## PdZrMoSe6 (Cm), nanosheet, 2-layer
r2SCAN+D3(BJ) results
density of states within about 0.2 eV of the Fermi level: 0.262 states/eV per atom

## alpha-Zn3V2O8, Pb substitutional on vanadium, 1 of 4 replaced
r²SCAN results
remark: doubtful
net spin moment of the cell: 1 μB

## Pt2Pd2Sn, film, in (100) orientation,, t_film ≈ 9 Å, surface ∥ parent {100}_tet, Ni replacing the outermost Pd
r²SCAN results
net magnetic moment: 0.18 μB per atom

## HfV2B6 (P-31m), Al substitutional on B, 1 of 18 replaced
r²SCAN results
density of states within about 0.4 eV of the Fermi level: 0.393 states/eV per atom

## ordered Ta0.4375Nb0.5625 (Pm-3m), neutral vacant Nb site (next to 8 Nb), 32-atom cell, Nb-rich growth conditions
PET-OMAD-S (machine-learned potential) results
formation energy: 2.60 eV

## CrAuF6 (R-3), Ni substituting for Cr, 1 in 4
PBEsol+U results
net spin moment of the cell: 8 μB
largest spin moment on one atom: 2.245 μB

## MoMn2Ga (P4/mmm)
SevenNet-0 (machine-learned potential) results
lowest optical phonon at the zone centre (negative if imaginary): 120.4 cm⁻¹

## BaLaTe2 (P4/mmm), Se substituting for Te (next to 4 Ba and 2 La), 1 in 16
HSE12 results
density of states within about 0.4 eV of the Fermi level: 0.347 states/eV per atom

## Y8Ag2Ga (C2/m)
MACE-MPA-0 (machine-learned potential) results
remark: without LO-TO splitting
highest zone-center phonon frequency: 154 cm⁻¹

## low-temperature monoclinic BiPO4, Si substitutional on P, x_Si = 25%
r²SCAN results
lattice constant a: 6.525 Å
lattice constant b: 7.006 Å
lattice constant c: 8.128 Å
mean distance from the doped site to its 4 nearest neighbours: 1.634 Å
change in volume per atom: 0.588 %

## Mg4CuSe5 (Immm)
revTPSS results
calculated band gap: 0.00 eV

## CdAl2SnO6 (R3), neutral vacant Al site (site 1 of 2), calculated in a cell of 40 atoms
PBEsol+SOC results
net spin moment of the cell: 2.998 μB
largest spin moment on one atom: 0.403 μB
largest orbital moment on one atom, in size: 0.009 μB